Simulation summary

Q: What does r²SCAN molecular dynamics give for the recoil ejection of N from the surface of (0001) surface of β-Si₃N₄ bearing 6.0 Si-H and 6.0 NH per nm² (N bonded to 3 Si atoms of the slab and 1.01 Å lower than the highest atom, initial velocity along the outward normal, 1.50 nm² supercell, T = 0 K) (remark: not checked against measurements)?
A: The estimated kinetic energy remaining in the outward motion of N once free of the surface, given a recoil of 13.16 eV is 0.04 eV, the estimated kinetic energy remaining in the outward motion of N once free of the surface, given a recoil of 13.88 eV is 0.81 eV and the estimated kinetic energy remaining in the outward motion of N once free of the surface, given a recoil of 15.9 eV is 2.94 eV.